Computed values

cesium monoantimonide [P2$_{1}$2$_{1}$2$_{1}$, No. 19] | r2SCAN+rVV10 | slope of E$_{g}$ versus pressure: 35.0 meV/GPa | calculated band-gap deformation potential dE_g/d ln V: -0.49 eV | calculated direct band gap deformation potential ∂E$_{g}$,dir/∂ln V: -0.49 eV | B: 14.0 GPa
Ti2Ni2InBi [I-42d] | r²SCAN | slope of E$_{g}$ versus pressure: 3.2 meV/GPa | calculated band-gap deformation potential dE_g/d ln V: -0.40 eV | calculated direct band gap deformation potential ∂E$_{g}$,dir/∂ln V: -0.40 eV | B: 124 GPa